First-principles data

formula	system	functional	remark	IR intensity per cell with the field normal to the surface [km/mol]
α-cristobalite SiO₂(101) surface with 4.9 single silanol groups per nm²	band of the O-H stretch of hydrogen-bonded OH bonded to Si (one mode per cell) at the reacting site after the step Zr-O-H* + HfCl4 → Zr-O-HfCl3* + HCl (earlier: ZrCl4 binds at O-H and loses Cl as HCl, then H2O replaces the grafted group's Cl with OH, releasing HCl (three times)), 1.6 nm² cell	PBEsol	not checked against measurements; the product may have lower forms	180